First-principles data

Formula & System & Theory & Wiberg bond order from As to the ligand's O & Lowest Wiberg bond order from As to hydroxide & Highest Wiberg bond order from As to hydroxide \\
\hline
water-solvated [As(H$_{3}$SiO$_{4}$)(OH)$_{2}$] complex & trigonal pyramidal, singlet, ligand bound by 1 O, protonated at O ×3; ligand, in any protonation state: silicate & ωB97M-V/SMD//B3LYP-D4 with no outer waters & 0.76 & 0.77 & 0.80 \\